DFT results

Q: What does B3LYP-D4/C-PCM give for the aqueous oxidation of the Ge-Ge bond of GeH3-GeH3 (a cluster model of germanium) by H2O2 with HF (3 additional explicit water molecules, 1 M preassociated etchant, single-step oxidation) (remark: this method missed its lab check; B3LYP-D4 and ωB97M-V disagree, so the saddle may be misplaced; ωB97M-V's barriers for Ge and SiGe are far above those from measured etch rates)?
A: The ΔG at 25 °C from the lower to the upper of the two points defining the ωB97M-V barrier is 136.1 kJ mol⁻¹.

Task: estimate the B3LYP-D4/C-PCM result for the aqueous oxidation of the Si-Si bond of Si(NH2)3-SiH3 (a cluster model of silicon-rich nitride) by peracetic acid (3 further explicit waters, etchant at 1 mol/L, multistep oxidation) (remark: this method missed its lab check).
Answer: ΔG at 25 °C from the lower to the upper of the two points defining the ωB97M-V barrier 31.9 kJ mol⁻¹